Simulation summary

Q: What does PBEsol give for Y$_{2}$GeTiO$_{6}$ in No. 155?
A: The volume is 13.9 Å³ per atom.

Q: What does PBEsol give for AgTaO3 in R-3c?
A: The highest zone-centre vibration of the computed cell is 903.8 cm⁻¹.

Q: What does MS2 give for B27 iron monoboride (remark: doubtful: it includes the strain energy of another functional's geometry)?
A: The energy of formation is -0.26 eV per atom.
In the lab, FeB (Pnma) shows a formation enthalpy of -72.8 kJ/mol (orthorhombic, 298 K).

Task: estimate the rev-vdW-DF2 result for WReS$_{4}$ in No. 187 (at 4.5 GPa).
Answer: net moment 0.00 μB per atom